formula, symmetry, case, method, remark, result, observed
UTi₃Tc₄, "Pmmm, No. 47", -, DFT (r2SCAN), -, site magnetic moment (max.) 0.66 Bohr magnetons; saturation magnetization 0.00 T; spin polarization ratio at the Fermi energy (absolute value) 0.00 %; energy advantage of parallel spin alignment over the best alternative arrangement -4 meV per magnetic atom, -
GaTiTaO₆, "P4₂nm, No. 102", -, DFT (r2SCAN), -, self-trapped electron level depth 1.12 eV; electron self-trapping energy 0.29 eV; energy level below the CBM of an electron self-trapped on Ti 1.12 eV, -
Bi₁₆RhGe₁₆Te₄₇, "P1, No. 1", -, r²SCAN+rVV10, -, magnetization M 0.00 μB per atom, -
TmAu₄, "I4/m, No. 87", (121)-oriented surface, DFT (r2SCAN), -, work function Φ 4.44 eV, -
Ba₃O, "R3̄, No. 148", -, DFT (r2SCAN), -, mean atomic volume 40.7 Å3/atom, -
Pb₃TiO₅, "P2₁, No. 4", substitutional Na on the Pb site (Na(Pb)), "r²SCAN, against HSE06's band edges", -, "acceptor energy level EA measured from the top of the valence band 0.53 eV; trap depth of the deepest defect level, relative to the nearest band edge 0.53 eV; photon energy ħω_max at the maximum of the defect emission band 2.15 eV; defect capture barrier Eb (classical) 1.30 eV", -
zinc-blende CdS, F-43m, -, r²SCANh, -, calculated VBM–CBM gap 2.13 eV, "band gap 2.42 eV (sphalerite, 298 K)"
CaSc₂O₄, "Pnma, No. 62", -, NEVPT2, -, Cr³⁺ ⁴T2 band energy 2.023 eV; Cr³⁺ ⁴T1(F) band energy 3.03 eV, -
TiTaSi, "Fddd, No. 70", (012)-oriented surface, DFT (r2SCAN), -, γ_surf 2.53 J/m², -
HgCd₄S₅, "P6₃mc, No. 186", spin-unpolarized, DFT (r2SCAN), -, formation enthalpy -0.69 eV atom⁻¹, -
Zr₄N₅, "C2/m, No. 12", interstitial Mg atom (Mgᵢ), DFT (r2SCAN), with one Zr atom pushed out of its site, insertion voltage for a single Mg atom 0.49 V; lattice volume expansion due to a single magnesium interstitial -1.6 Å³, -
CuHf₆N₄, "Cmcm, No. 63", (130)-oriented surface, DFT (r2SCAN), -, work function Φ 3.30 eV, -
Cu2In2SeS3, C2, (110) surface, r²SCAN+rVV10, -, electron affinity (semilocal DFT) 4.91 eV; ionization energy (IE) calculated with a semilocal XC functional 5.20 eV, -
ζ′-Ag₂Ga, -, (101̄0)-oriented surface, DFT (r2SCAN), -, γ_surf 0.87 J/m², -
Cu2GeTeS2, Imm2, -, hybrid DFT (HSE06), -, mean atomic volume 21.2 Å3/atom, -
Mn₂Fe₃Al₄, "P3̄m1, No. 164", (101̄3)-oriented surface, "BEEF-vdW, on RPBE's structures", -, adsorption energy ΔE_O calculated with the BEEF-vdW functional -1.41 eV, -
Gd₂MgO₄, "Pnma, No. 62", -, DFT (r2SCAN), -, energy cost of the most favourable interchange of two atoms of different species -0.11 eV, -
MgZrN₂, "I4₁/amd, No. 141", -, "HSE06 with spin-orbit coupling where it matters, over all directions", -, effective mass of electrons 0.29 m0, -
Tb₃Ni₆Ge₂, "Im3̄m, No. 229", -, DFT (r2SCAN), 4f moments left out, magnetization M 0.00 μB per atom, -
LiPr₃Rh₃, "Cmcm, No. 63", -, DFT (r2SCAN), -, mean atomic volume 22.0 Å3/atom, -
O1-NiO2, P-3m1, no spin, r²SCAN+U, -, crystal density 4.89 g/cc, -
ZB GaAs, -, -, "RPA on RPBE's orbitals, for r²SCAN+rVV10's lowest face", -, surface formation energy calculated within the random-phase approximation (RPA) 0.87 J/m², -
Cu₂In₂TeS₃, "C2, No. 5", -, hybrid DFT (HSE06), -, calculated VBM–CBM gap 1.07 eV, -
NaAlTe₂, "I4/mcm, No. 140", -, DFT (r2SCAN), -, calculated direct band gap 1.78 eV, -
CsAlO₂, "Fd3̄m, No. 227", -, DFT (PBEsol), -, magnetization M 0.00 μB per atom, -
Hf₄BN₂, "Cmcm, No. 63", (023)-oriented surface, DFT (PBEsol), -, work function Φ 3.84 eV, -
monoclinic LaTaO₄, -, -, DD-r²SCANH with spin-orbit coupling, -, excess of the smallest direct bandgap over the fundamental bandgap at the DD-r2SCANH level 0.11 eV, -
Mg₃HgZn₁₂Te₁₆, "I4̄m2, No. 119", -, DFT (r2SCAN), -, optical dielectric constant calculated with r2SCAN 7.42, -
Ag₄CdSi₂S₇, "Cc, No. 9", -, DFT (r2SCAN), -, mean atomic volume 21.8 Å3/atom, -
Lu₄SiS₃, "I4/mmm, No. 139", -, r²SCAN+rVV10, -, crystal density 8.51 g/cc; decomposition energy (negative if stable) -14 meV per atom; cohesive energy per atom 5.94 eV atom⁻¹; total density of states (TDOS) at EF 0.28 per eV per atom, -
InGaBr₄, "P2/c, No. 13", -, r²SCAN+rVV10, -, formation enthalpy -0.90 eV atom⁻¹, -
Y₅InTe₄, "I4/m, No. 87", (310)-oriented surface, r²SCAN+rVV10, -, γ_surf 0.66 J/m², -